- AgPF6 (R-3): DFT-r2SCAN minimum phosphorus–fluorine bond distance d_min 1.62 angstrom, minimum silver–fluorine bond distance d_min 2.50 angstrom